Computed values

* Ga2 Ge1 Te1 (I-42d, tetragonal): hybrid DFT (HSE06) theoretical E_gap 1.03 eV
* Hf2 In1 S1 (P-6m2, hexagonal): DFT (r2SCAN) electrical resistivity of a square nanowire 8 nm wide at 300 K (r2SCAN) 49.0 micro-ohm cm
* Ni2 O6 Sc1 Y1 (R3, rhombohedral): DFT (r2SCAN) theoretical E_gap 0.45 eV
* Ba1 S3 Ti1 (Cmc21, orthorhombic): r2SCAN+rVV10 mass density 4.09 g/cm³, energy relative to competing phases -26 meV per atom, cohesive energy 5.25 eV per atom
* Pd3InBiSe2 (R-3m): DFT-PBE formation energy -0.38 eV per atom
* ordered InTe0.5Se0.5 (R-3m, rhombohedral): DFT (r2SCAN) mass density 6.54 g/cm³, energy relative to competing phases 126 meV per atom, cohesive energy 2.85 eV per atom, total density of states (TDOS) at EF 0.47 per eV per atom
* SrMg2Ag (Cmcm): DFT (r2SCAN) mass density 3.74 g/cm³, energy relative to competing phases -4 meV per atom, cohesive energy 2.22 eV per atom, total density of states (TDOS) at EF 0.52 per eV per atom
* Al4 In1 K3 Te8 (Cc, monoclinic): hybrid DFT (HSE06) theoretical E_gap 2.37 eV